{"compound": "Ba2SnPbO6", "space_group": "P4/mmm", "method": "SevenNet-l3i5 (machine-learned potential)", "arithmetic mean of the Voigt and Reuss shear moduli [GPa]": 71.58, "isotropic Young's modulus in the Voigt–Reuss–Hill (VRH) scheme [GPa]": 178.0, "C11 [GPa]": 222.1, "C12 [GPa]": 62.66, "C13 [GPa]": 62.95, "C33 [GPa]": 220.4}
{"compound": "TaTe4", "space_group": "P4/mcc", "method": "DFT-PBE", "arithmetic mean of the Voigt and Reuss shear moduli [GPa]": 20.12, "isotropic Young's modulus in the Voigt–Reuss–Hill (VRH) scheme [GPa]": 50.15, "C11 [GPa]": 71.20, "C12 [GPa]": 16.34, "C13 [GPa]": 8.81, "C33 [GPa]": 86.25}
{"compound": "cubic perovskite KMnF3", "method": "MACE-MPA-0 (machine-learned potential)", "remark": "not the ground state", "arithmetic mean of the Voigt and Reuss shear moduli [GPa]": 30.04, "isotropic Young's modulus in the Voigt–Reuss–Hill (VRH) scheme [GPa]": 76.95, "C11 [GPa]": 105.7, "C12 [GPa]": 34.84, "C44 [GPa]": 26.90, "Poisson's ratio (Hill)": 0.281, "lab value": "shear modulus 30.96 GPa (cubic perovskite, 298 K, Hill average of single-crystal elastic constants, ultrasonic pulse), C11 115.3 GPa (perovskite, 293 K, sound velocity), C12 39.7 GPa (perovskite, 293 K, sound velocity), C44 25.6 GPa (cubic, single crystal, Brillouin scattering), Poisson's ratio 0.294 (perovskite, single crystal, 298 K, Hill average of single-crystal constants, ultrasonic pulse)"}
{"compound": "BP", "space_group": "Fm-3m", "method": "SevenNet-l3i5 (machine-learned potential)", "arithmetic mean of the Voigt and Reuss shear moduli [GPa]": 89.45, "isotropic Young's modulus in the Voigt–Reuss–Hill (VRH) scheme [GPa]": 201.2, "C11 [GPa]": 226.3, "C12 [GPa]": 20.80, "C44 [GPa]": 81.55, "lab value": "BP (F-43m): shear modulus 136 GPa, Young's modulus 324 GPa"}
{"compound": "brucite-type H2FeO2", "method": "r2SCAN+rVV10", "arithmetic mean of the Voigt and Reuss shear moduli [GPa]": 34.71, "isotropic Young's modulus in the Voigt–Reuss–Hill (VRH) scheme [GPa]": 87.85, "C11 [GPa]": 136.9, "C12 [GPa]": 55.80, "C13 [GPa]": 31.25, "C33 [GPa]": 80.52}
{"compound": "Ag3Zn3SnGe", "space_group": "Pm", "method": "MACE-MPA-0 (machine-learned potential)", "arithmetic mean of the Voigt and Reuss shear moduli [GPa]": 7.21, "isotropic Young's modulus in the Voigt–Reuss–Hill (VRH) scheme [GPa]": 20.73, "Poisson's ratio (Hill)": 0.438, "longitudinal acoustic velocity (polycrystalline average) [km s⁻¹]": 2.841, "polycrystalline transverse sound velocity [km s⁻¹]": 0.942, "θD from the mean sound velocity [K]": 121.4}
{"compound": "Ti2MoGeSi5", "space_group": "Cm", "method": "PET-OMat-S (machine-learned potential)", "arithmetic mean of the Voigt and Reuss shear moduli [GPa]": 90.04, "isotropic Young's modulus in the Voigt–Reuss–Hill (VRH) scheme [GPa]": 222.8}
{"compound": "TiO2", "space_group": "P3221", "method": "rigid-ion Morse (force field)", "arithmetic mean of the Voigt and Reuss shear moduli [GPa]": 17.84, "isotropic Young's modulus in the Voigt–Reuss–Hill (VRH) scheme [GPa]": 50.03, "C11 [GPa]": 115.4, "C12 [GPa]": 60.32, "C13 [GPa]": 76.15, "C33 [GPa]": 115.8, "lab value": "TiO2 (tetragonal): shear modulus 113 GPa (293 K, polycrystal average from single-crystal data), Young's modulus 283 GPa"}
{"compound": "ordered Ta0.5Nb0.5W", "space_group": "C2/c", "method": "PET-OMAD-S (machine-learned potential)", "arithmetic mean of the Voigt and Reuss shear moduli [GPa]": 66.55, "isotropic Young's modulus in the Voigt–Reuss–Hill (VRH) scheme [GPa]": 181.7, "highest Γ-point phonon frequency of the simulation cell [cm-1]": 256.9, "total energy with respect to the C2/m configuration with 44% unlike-atom pairs [meV/atom]": 0.122}
{"compound": "InB4AlN6", "space_group": "P3m1", "method": "PET-OMat-S (machine-learned potential)", "arithmetic mean of the Voigt and Reuss shear moduli [GPa]": 176.3, "isotropic Young's modulus in the Voigt–Reuss–Hill (VRH) scheme [GPa]": 425.3, "C11 [GPa]": 425.7, "C12 [GPa]": 119.6, "C13 [GPa]": 111.9, "C33 [GPa]": 671.9}
{"compound": "NbMo", "space_group": "Imma", "method": "PET-MAD-S 1.6 (machine-learned potential)", "arithmetic mean of the Voigt and Reuss shear moduli [GPa]": 59.41, "isotropic Young's modulus in the Voigt–Reuss–Hill (VRH) scheme [GPa]": 157.6, "Poisson's ratio (Hill)": 0.326, "longitudinal acoustic velocity (polycrystalline average) [km s⁻¹]": 4.986, "polycrystalline transverse sound velocity [km s⁻¹]": 2.533, "θD from the mean sound velocity [K]": 329.1, "lab value": "Nb0.5Mo0.5 (alloy, bcc, Im-3m): Debye temperature 380 K (calorimetric)"}
{"compound": "PtNi2Si6", "space_group": "P-3m1", "method": "SevenNet-0 (machine-learned potential)", "arithmetic mean of the Voigt and Reuss shear moduli [GPa]": 13.84, "isotropic Young's modulus in the Voigt–Reuss–Hill (VRH) scheme [GPa]": 40.32, "C11 [GPa]": 169.1, "C12 [GPa]": 146.7, "C13 [GPa]": 149.4, "C33 [GPa]": 192.0}
{"compound": "La2ScTiO6", "space_group": "Pm", "method": "PET-OMat-S (machine-learned potential)", "arithmetic mean of the Voigt and Reuss shear moduli [GPa]": 42.28, "isotropic Young's modulus in the Voigt–Reuss–Hill (VRH) scheme [GPa]": 109.9, "Poisson's ratio (Hill)": 0.299, "longitudinal acoustic velocity (polycrystalline average) [km s⁻¹]": 5.497, "polycrystalline transverse sound velocity [km s⁻¹]": 2.942, "θD from the mean sound velocity [K]": 389.3}
{"compound": "Pd6Ge2Si", "space_group": "P-6", "method": "PET-OMAD-S (machine-learned potential)", "arithmetic mean of the Voigt and Reuss shear moduli [GPa]": 45.32, "isotropic Young's modulus in the Voigt–Reuss–Hill (VRH) scheme [GPa]": 124.8, "C11 [GPa]": 241.7, "C12 [GPa]": 158.2, "C13 [GPa]": 151.1, "C33 [GPa]": 168.2}
{"compound": "CuZnO2", "space_group": "R3m", "method": "MACE-MPA-0 (machine-learned potential)", "arithmetic mean of the Voigt and Reuss shear moduli [GPa]": 22.78, "isotropic Young's modulus in the Voigt–Reuss–Hill (VRH) scheme [GPa]": 64.46, "C11 [GPa]": 182.4, "C12 [GPa]": 113.6, "C13 [GPa]": 92.13, "C33 [GPa]": 178.3}
{"compound": "Y2InAl2N5", "space_group": "R3m", "method": "MACE-MPA-0+D3(BJ) (machine-learned potential)", "arithmetic mean of the Voigt and Reuss shear moduli [GPa]": 80.34, "isotropic Young's modulus in the Voigt–Reuss–Hill (VRH) scheme [GPa]": 211.4, "C11 [GPa]": 302.4, "C12 [GPa]": 160.1, "C13 [GPa]": 99.60, "C33 [GPa]": 397.7}
{"compound": "Ba3Ti2SnO9", "space_group": "Pmm2", "method": "rigid-ion Morse (force field)", "remark": "doubtful", "arithmetic mean of the Voigt and Reuss shear moduli [GPa]": 90.72, "isotropic Young's modulus in the Voigt–Reuss–Hill (VRH) scheme [GPa]": 228.7, "Poisson's ratio (Hill)": 0.261, "longitudinal acoustic velocity (polycrystalline average) [km s⁻¹]": 6.595, "polycrystalline transverse sound velocity [km s⁻¹]": 3.753, "θD from the mean sound velocity [K]": 525.0}
{"compound": "FeScO3", "space_group": "R32", "method": "MACE-MPA-0 (machine-learned potential)", "arithmetic mean of the Voigt and Reuss shear moduli [GPa]": 68.26, "isotropic Young's modulus in the Voigt–Reuss–Hill (VRH) scheme [GPa]": 180.9}
{"compound": "Ga2Al4PAs5", "space_group": "Cm", "method": "MACE-MPA-0 (machine-learned potential)", "arithmetic mean of the Voigt and Reuss shear moduli [GPa]": 34.48, "isotropic Young's modulus in the Voigt–Reuss–Hill (VRH) scheme [GPa]": 90.43, "Poisson's ratio (Hill)": 0.311, "empirical Vickers hardness estimate [GPa]": 5.206, "longitudinal acoustic velocity (polycrystalline average) [km s⁻¹]": 5.677, "polycrystalline transverse sound velocity [km s⁻¹]": 2.971}
{"compound": "HfVRe", "space_group": "Imma", "method": "PET-MAD-S 1.6 (machine-learned potential)", "arithmetic mean of the Voigt and Reuss shear moduli [GPa]": 62.40, "isotropic Young's modulus in the Voigt–Reuss–Hill (VRH) scheme [GPa]": 167.6, "Poisson's ratio (Hill)": 0.343, "longitudinal acoustic velocity (polycrystalline average) [km s⁻¹]": 4.327, "polycrystalline transverse sound velocity [km s⁻¹]": 2.117, "θD from the mean sound velocity [K]": 277.9}
{"compound": "Ta2WVP4", "space_group": "P3m1", "method": "SevenNet-l3i5 (machine-learned potential)", "arithmetic mean of the Voigt and Reuss shear moduli [GPa]": 105.5, "isotropic Young's modulus in the Voigt–Reuss–Hill (VRH) scheme [GPa]": 272.1, "C11 [GPa]": 292.9, "C12 [GPa]": 130.5, "C13 [GPa]": 176.6, "C33 [GPa]": 449.6}
{"compound": "MgZn2Se3", "space_group": "P3m1", "method": "MACE-MPA-0 (machine-learned potential)", "arithmetic mean of the Voigt and Reuss shear moduli [GPa]": 22.12, "isotropic Young's modulus in the Voigt–Reuss–Hill (VRH) scheme [GPa]": 58.18, "C11 [GPa]": 88.94, "C12 [GPa]": 37.62, "C13 [GPa]": 30.69, "C33 [GPa]": 96.23}
{"compound": "FeCo2Pd2", "space_group": "I4/mmm", "method": "MACE-MPA-0 (machine-learned potential)", "arithmetic mean of the Voigt and Reuss shear moduli [GPa]": 52.92, "isotropic Young's modulus in the Voigt–Reuss–Hill (VRH) scheme [GPa]": 142.4, "C11 [GPa]": 205.2, "C12 [GPa]": 104.8, "C13 [GPa]": 146.8, "C33 [GPa]": 173.2}
{"compound": "LaScAl2O6", "space_group": "P-3m1", "method": "SevenNet-0 (machine-learned potential)", "arithmetic mean of the Voigt and Reuss shear moduli [GPa]": 63.53, "isotropic Young's modulus in the Voigt–Reuss–Hill (VRH) scheme [GPa]": 168.1, "C11 [GPa]": 196.8, "C12 [GPa]": 110.5, "C13 [GPa]": 145.3, "C33 [GPa]": 273.3}
{"compound": "Al3BP2As2", "space_group": "Pmm2", "method": "DFT-PBE", "arithmetic mean of the Voigt and Reuss shear moduli [GPa]": 50.49, "isotropic Young's modulus in the Voigt–Reuss–Hill (VRH) scheme [GPa]": 126.4, "Poisson's ratio (Hill)": 0.251, "empirical Vickers hardness estimate [GPa]": 7.625, "longitudinal acoustic velocity (polycrystalline average) [km s⁻¹]": 6.890}
{"compound": "Mg3Pb3S4Se2", "space_group": "Cm", "method": "SevenNet-l3i5 (machine-learned potential)", "arithmetic mean of the Voigt and Reuss shear moduli [GPa]": 24.31, "isotropic Young's modulus in the Voigt–Reuss–Hill (VRH) scheme [GPa]": 62.37, "Poisson's ratio (Hill)": 0.283, "longitudinal acoustic velocity (polycrystalline average) [km s⁻¹]": 3.743, "polycrystalline transverse sound velocity [km s⁻¹]": 2.059, "θD from the mean sound velocity [K]": 238.0}
{"compound": "CuGaS2", "space_group": "Ama2", "method": "SevenNet-0+D3(BJ) (machine-learned potential)", "arithmetic mean of the Voigt and Reuss shear moduli [GPa]": 22.56, "isotropic Young's modulus in the Voigt–Reuss–Hill (VRH) scheme [GPa]": 61.37, "highest Γ-point phonon frequency of the simulation cell [cm-1]": 381.3, "energy relative to the ordered I-42d structure [meV/atom]": 41.29, "Poisson's ratio (Hill)": 0.360, "longitudinal acoustic velocity (polycrystalline average) [km s⁻¹]": 4.818}
{"compound": "CsLaHf2O6", "space_group": "P4/mmm", "method": "MACE-MPA-0 (machine-learned potential)", "arithmetic mean of the Voigt and Reuss shear moduli [GPa]": 89.64, "isotropic Young's modulus in the Voigt–Reuss–Hill (VRH) scheme [GPa]": 228.6, "C11 [GPa]": 287.3, "C12 [GPa]": 102.5, "C13 [GPa]": 103.1, "C33 [GPa]": 333.7}
{"compound": "ordered Ba0.5Sr0.5Ti0.5Zr0.5O3", "space_group": "F-43m", "method": "MACE-MPA-0 (machine-learned potential)", "arithmetic mean of the Voigt and Reuss shear moduli [GPa]": 76.41, "isotropic Young's modulus in the Voigt–Reuss–Hill (VRH) scheme [GPa]": 197.4, "C11 [GPa]": 285.4, "C12 [GPa]": 94.09, "C44 [GPa]": 65.72}
{"compound": "InGaAlP3", "space_group": "P3m1", "method": "MACE-MPA-0 (machine-learned potential)", "arithmetic mean of the Voigt and Reuss shear moduli [GPa]": 37.88, "isotropic Young's modulus in the Voigt–Reuss–Hill (VRH) scheme [GPa]": 98.16, "C11 [GPa]": 138.7, "C12 [GPa]": 57.85, "C13 [GPa]": 45.54, "C33 [GPa]": 145.5}
{"compound": "CaSnNCl", "space_group": "R3m", "method": "PET-MAD-S 1.6 (machine-learned potential)", "arithmetic mean of the Voigt and Reuss shear moduli [GPa]": 14.56, "isotropic Young's modulus in the Voigt–Reuss–Hill (VRH) scheme [GPa]": 37.68, "C11 [GPa]": 89.74, "C12 [GPa]": 42.92, "C13 [GPa]": 7.76, "C33 [GPa]": 31.05}
{"compound": "WZ AlAs", "method": "GFN1-xTB (tight binding)", "arithmetic mean of the Voigt and Reuss shear moduli [GPa]": 27.43, "isotropic Young's modulus in the Voigt–Reuss–Hill (VRH) scheme [GPa]": 72.43, "C11 [GPa]": 106.1, "C12 [GPa]": 54.31, "C13 [GPa]": 37.64, "C33 [GPa]": 134.2, "lab value": "AlAs (F-43m): shear modulus 44 GPa, Young's modulus 116 GPa"}